Simulation summary

r2SCAN meta-GGA gives neutral antisite As on the Zn sublattice (As_Zn) in rhombohedral potassium zinc arsenide (K4ZnAs2) (space group No. 166) (supercell of 28 atoms) a net spin moment of the cell of 1 μB and a largest spin moment on one atom of 0.174 μB. DFT-LDA predicts that a neutral Ti monovacancy (V_Ti) in cubic barium zirconium titanium oxide (Ba2ZrTiO6) (space group No. 225) (supercell of 40 atoms) (remark: doubtful) has a net spin moment of the cell of 0.001 μB and a largest spin moment on one atom of 0.000 μB.